According to DD-PBE0 on HSE06 geometries, tungsten replacing aluminum in AlN (charge state 0, total spin 3/2, point group approx. Cs) (remark: the ground state is unsure) has a sum of Al atomic spin populations of 0.38 electrons, a sum of N atomic spin populations of 0.67 electrons and a sum of W atomic spin populations of 1.95 electrons.
At the r²SCAN on HSE06 geometries level, bismuth replacing aluminum in corundum (Al2O3) (-1 charge state, S = 1/2, symmetry close to C3) shows a sum of Al atomic spin populations of 0.05 electrons, a sum of Bi atomic spin populations of 0.49 electrons and a sum of O atomic spin populations of 0.46 electrons.